Calculated properties

Mn3Pd20P6 (Fm-3m)
functional: PBE
magnetic moment: 0.5 μB per atom

Mn5Tl3O14 (P31m)
functional: r2SCAN
magnetic moment: 0.5 μB per atom